Task: estimate the DFT (r2SCAN) result for NbVC2 (Pmmn) (2 + 2 superlattice).
Answer: heat of formation -0.59 eV atom⁻¹

Q: What does SOGGA give for AgCdZn4NiFe (Pmmm) (1 + 1 superlattice) (remark: doubtful: it includes the strain energy of another functional's geometry)?
A: The heat of formation is 0.03 eV atom⁻¹.

Q: What does DFT (r2SCAN) give for intermetallic W4Ni (I4/m)?
A: The average DOS within approximately ±0.4 eV of the Fermi level is 0.851 states/eV per atom.

Task: estimate the HISS result for MgCdSc4O2 (R-3m) (1 + 1 superlattice).
Answer: average volume per atom 16.8 Å3/atom

Task: estimate the DFT (PBEsol) result for CaHfSb2 (calcium hafnium antimonide) (R-3m).
Answer: average volume per atom 26.9 Å3/atom

Q: What does SevenNet-l3i5 (machine-learned potential) give for CdSc2O (R-3m) (remark: doubtful: it relaxed to a cell whose proportions differ from the given one's by over 8%)?
A: The elastic modulus C44 is 60.05 GPa, the highest phonon frequency at q = 0 for the cell used in the calculation is 429.5 cm-1, the ν_H is 0.345, the polycrystalline longitudinal sound velocity is 6.335 km s⁻¹, the polycrystalline transverse sound velocity is 3.085 km s⁻¹ and the Debye temperature Θ_D from the average sound velocity is 403.6 K.

Task: estimate the r2SCAN+rVV10 result for AuAgCuPt2Ba (Cccm) (1 + 1 superlattice).
Answer: average volume per atom 19.7 Å3/atom

Task: estimate the hybrid DFT (HSE06) result for CdCaSi2O6 (P4/mmm) (2 + 2 superlattice).
Answer: computed VBM–CBM gap 3.42 eV